First-principles data

| Formula | Symmetry | System | Functional | Remark | Work function [eV] |
|---|---|---|---|---|---|
| NiFe2As(100) surface | I4/mmm | t_film = 7.0 Å | r²SCAN | - | 4.39 |
| Hf4SiP | P4/mcc | (101) surface, 8.1 Å film | MVS | - | 3.32 |
| O3-MoLiO2(10-10) surface | - | t_film = 4.8 Å | HSE06 | - | 3.57 |
| NbAsSe5 | - | sheet | r²SCAN | doubtful: the k-mesh, or the interpolation on it, may be too coarse | 4.83 |
| Ga3CuGd(100) surface | I4mm | t_film = 4.1 Å | r²SCAN | - | 4.35 |
| Sr2AgGa | P4/mmm | (110) surface, 10.8 Å film | PBEsol | - | 2.74 |
| Zr2Te(100) surface | C2/m | t_film = 7.6 Å | PBEsol | - | 4.02 |
| CrEuO3 | - | slab cut parallel to the (001) plane, thickness of about 8 Å, with substitution of the outermost O by S | r²SCAN | - | 6.15 |
| IrRhGe4 | I41/amd | (110) surface, 6.2 Å film | HSE06 | - | 4.59 |
| Ir3Zn7 | C2/m | (110) surface, 14.7 Å film | PBEsol | - | 4.41 |
| La5RuSn2 | - | (010) film, about 12 Å thick (on the ordered crystal's own axes) | PBEsol | - | 2.93 |
| AlCr4 | - | slab cut parallel to the (110) plane, approximately 9 Å thick, {310} in cubic notation | PBEsol | - | 3.93 |
| 1T-TiSSe | P3m1 | free-standing 2D crystal, thickness of 3 layers | LDA | doubtful | 5.74 |
| Ti3Ru3Ni2Al2 | Amm2 | (010) surface, 4.1 Å film | r²SCAN | - | 4.38 |
| W2VGeSi5(010) surface | Fmm2 | t_film = 13.6 Å | r²SCAN+rVV10 | - | 4.34 |
| perovskite OsNaO3(100) surface | - | t_film = 10.7 Å | PBEsol | - | 5.12 |
| TiCoNiZn | I-4m2 | (100) surface, 3.8 Å film | PBEsol | - | 4.33 |
| Sc2YTe4(001) surface | C2/m | t_film = 19.2 Å | HSE03 | - | 4.62 |
| HfCu2 | I4/mmm | (110) surface, 11.5 Å film | v2-sregTM | - | 4.42 |
| Ti3CuAl2 | P2/m | (001) surface, 6.8 Å film | PBEsol | - | 4.29 |
| FeMnLaSi2(100) surface | I-4m2 | t_film = 4.0 Å | PBEsol | - | 3.66 |
| Mn2V6Ti(100) surface | C2/m | t_film = 13.2 Å | r²SCAN+rVV10 | - | 4.23 |
| Cu3Co(11-20) surface | P-6m2 | t_film = 6.2 Å | HSE06 | doubtful: the cells may be in different spin or electronic states, so their differences needn't come from the stated change | 4.21 |
| Sn4Ir3(10-11) surface | R-3m | t_film = 7.1 Å | HSE06 | - | 4.35 |
| Sn3Y | - | slab cut parallel to the (111) plane, thickness of about 11 Å, with substitution of the outermost Sn by Pd | r²SCAN | - | 3.04 |
| NbTaSc2Ge2 | - | slab cut parallel to the (001) plane, thickness of about 15 Å, with substitution of the outermost Sc by Zr | r²SCAN | - | 2.76 |
| Pt3Ir(100) surface | P4/nmm | t_film = 5.5 Å | HSE06 | - | 5.67 |
| AuMgSr(001) surface | Pnma | t_film = 17.8 Å | HSE06 | - | 2.46 |
| SnTi4N2O(11-20) surface | P-6m2 | t_film = 6.1 Å | r²SCAN | - | 3.61 |
| copper germanate | - | substitutional chromium on the copper site (CrCu) in a sheet, 1-in-6 replacement | r²SCAN+rVV10 | doubtful | 5.37 |
| SnTa4C2As(11-20) surface | P-6m2 | t_film = 4.9 Å | r²SCAN | - | 3.94 |
| GdGa2 | P6/mmm | (11-20) surface, 4.2 Å film | HSE06 | - | 3.95 |